First-principles data

Ga2Al3(0 1 0) surface (#12), 5.9 Å slab
functional: PBE
remark: doubtful
DOS within ~0.2 eV of EF: 0.372 states/eV per atom

In3NAs2 (#156), S at the As position (site 2 of 2), doped with 12.5% sulfur
functional: PBEsol
cell parameter a: 4.024 Å
c-axis length: 10.06 Å
mean dopant–neighbour distance over the 4 closest atoms: 2.604 Å
change in average atomic volume: -0.533 %

TiTaAl4 (P2/m), (100) surface, 12.1 Å film
functional: r²SCAN
remark: doubtful: it includes the strain energy of another functional's geometry
surface energy γ: 1.84 J m⁻²

Ni2Al5 (#166)
functional: r²SCAN
DOS within ~0.2 eV of EF: 0.387 states/eV per atom

SnSi (#1)
functional: MACE-MPA-0 (machine-learned potential)
remark: doubtful
heat of formation: 0.23 eV atom⁻¹

α-WB(1 1 0) surface, 5.6 Å slab
functional: PBE
DOS within ~0.4 eV of EF: 0.456 states/eV per atom

C54 TiGe2 (Fddd)
functional: PBEsol
DOS within ~0.2 eV of EF: 0.358 states/eV per atom

HfSnS4(1 1 0) surface (#74), 5.1 Å slab
functional: r²SCAN
ionization energy: 6.25 eV